* barium beryllium oxide (Ba₃BeO₄) (R-3c), (11-20) face: DFT (r2SCAN) surface energy γ 0.68 J/m^2
* strontium niobium oxide (Sr₇Nb₂O₁₂) (R-3), (11-20) face: DFT (r2SCAN) surface energy γ 0.88 J/m^2
* ordered Mg₀.₂Zn₀.₈Te(120) (I-4): r2SCAN+rVV10 surface energy γ 0.44 J/m^2
* Pt₈Cu₄Pb intermetallic (I4/mmm), (101) face: DFT (r2SCAN) surface energy γ 1.19 J/m^2
* Ni₃ZnGa₂ intermetallic (P6/mmm), (0001) face, non-spin-polarized: DFT (r2SCAN) surface energy γ 1.61 J/m^2
* Sr₅NiPt₂Zn₂ intermetallic (Cmcm), (010) face, non-spin-polarized: DFT (r2SCAN) surface energy γ 0.38 J/m^2
* TbIr2Si2 (P4/nmm), (103) surface: DFT (r2SCAN) surface energy γ 1.83 J/m^2
* lanthanum gold oxide (LaAuO) (P4/nmm), (102) face: DFT (r2SCAN) surface energy γ 0.71 J/m^2
* Sb(BF₄)F₄(010) (Cmcm): r2SCAN+rVV10 surface energy γ 0.11 J/m^2
* yttrium sulfide (Y₃S₄) (I4/mmm), (100) face: DFT (r2SCAN) surface energy γ 0.56 J/m^2
* TiV₄MnRu₂ intermetallic (P4/mmm), (113) face: DFT (r2SCAN) surface energy γ 2.99 J/m^2
* lanthanum yttrium hafnium nitride (LaY₃Hf₃N₈) (Cmc2₁), (130) face: DFT (r2SCAN) surface energy γ 1.28 J/m^2
* LiCu₅Mg₃Zn₄Al₄Se₁₆(1-12) (P1): DFT (r2SCAN) surface energy γ 0.49 J/m^2
* ordered ScTe₀.₅S₀.₅(01-15) (R3m): r2SCAN+rVV10 surface energy γ 0.88 J/m^2
* CsCl-type CuBe(210): DFT (r2SCAN) surface energy γ 2.17 J/m^2
* ZrWMn (Imma), (001) surface: DFT (r2SCAN) surface energy γ 2.58 J/m^2
* Co₄Ni₄PtAl intermetallic (Cmmm), (010) face: DFT (r2SCAN) surface energy γ 2.09 J/m^2
* scheelite-type LuVO₄(213): DFT (r2SCAN) surface energy γ 1.10 J/m^2
* Zr₄TiAgIn₂ intermetallic (I4/mcm), (001) face: DFT (r2SCAN) surface energy γ 1.47 J/m^2
* ordered Cs₀.₅Rb₀.₅CdCl₃(010) (Pmn2₁): r2SCAN+rVV10 surface energy γ 0.35 J/m^2
* BaSr3Te2Se2 (R-3m), (01-12) surface: DFT (r2SCAN) surface energy γ 0.33 J/m^2
* BaCa₇Mn₁₅BeP₁₆(10-2) (Cm): DFT (r2SCAN) surface energy γ 0.68 J/m^2
* cadmium beryllium telluride (Cd₃BeTe₄) (Pmn2₁), (100) face: r2SCAN+rVV10 surface energy γ 0.36 J/m^2
* scandium platinum germanide (ScPtGe) (Pnma), (100) face: DFT (r2SCAN) surface energy γ 1.51 J/m^2
* HgAs₂O₆(10-10) (P-31m): r2SCAN+rVV10 surface energy γ 1.02 J/m^2
* manganese scandium nitride (Mn₄ScN₅) (Immm), (011) face: DFT (r2SCAN) surface energy γ 1.33 J/m^2
* ZrCo2Si2 (Pbcm), (100) surface: DFT (r2SCAN) surface energy γ 1.84 J/m^2
* Sr₈Hf₃Ge₅O₂₄(100) (I4₁/a): DFT (r2SCAN) (remark: perhaps lowered by a distortion) surface energy γ 1.78 J/m^2
* Sc₃TaFe₈ intermetallic (P-4m2), (211) face: DFT (r2SCAN) surface energy γ 2.28 J/m^2
* D024 HfPd₃(10-10): DFT (r2SCAN) surface energy γ 1.99 J/m^2
* Ba₂Pd₃ intermetallic (Cmce), (010) face: DFT (r2SCAN) surface energy γ 0.59 J/m^2
* actinium palladium arsenide (AcPd₂As₂) (I4/mmm), (102) face: DFT (r2SCAN) surface energy γ 0.82 J/m^2